Within r2SCAN+rVV10, orthorhombic La₂SbTe in Pmmn, #59 is found to have a hyperbolic spectral bandwidth Δ(ħω) of 0.00 eV and a mean imaginary part of the interband dielectric function from 800 to 2500 nm of 0.73.
CaLa2In3 in P-3m1 was studied in r2SCAN, where its imaginary part of the interband dielectric function at 3 eV equals 7.6 and its imaginary part of the interband dielectric function at 5 eV equals 5.3.